DFT results

According to r2SCAN+rVV10 shifted to the HSE06 gap, orthorhombic La3SbS6 [Cmc2_1] has an index of refraction for a-polarized light (589 nm) of 2.80, a nb(589 nm) of 3.22 and an index of refraction for c-polarized light (589 nm) of 3.16.
According to r2SCAN+U shifted to the HSE06 gap, triclinic CaLa2FeO6 [P-1] has a refractive index (589 nm, 28° from c) of 2.25, a principal refractive index at 589 nm (44° from a) of 2.29 and a 589 nm refractive index along an indicatrix axis inclined at 53° to b of 2.31.
According to r2SCAN shifted to the HSE06 gap, monoclinic Pu(TeO3)2 [P2_1/c] has a RI at 589 nm (close to the ab-plane normal) of 2.13, a nb(589 nm) of 2.19 and a principal refractive index at 589 nm (6° from a) of 2.25.
At the r2SCAN+rVV10 shifted to the HSE06 gap level, tetragonal Cs2Cu2TiSe4 [P4_2/mcm] shows a refractive index perpendicular to the c axis at 589 nm of 2.68 and an index of refraction for c-polarized light (589 nm) of 2.43.